First-principles data

| formula | symmetry | system | theory | calculated electronic band gap [eV] |
|---|---|---|---|---|
| TaRu₃ | P6₃/mmc, No. 194 | - | v2-sregTM | 0.00 |
| Sn₃GeSi₂ | I-4m2, No. 119 | - | N12-SX | 0.93 |
| Nb₅Te₄ | I4/m, No. 87 | (110) facet, 21.8 Å film | HSE06 | 0.00 |
| LaTaO₄ | I4₁/a, No. 88 | (001) facet, 8.6 Å film | HSE06 | 5.82 |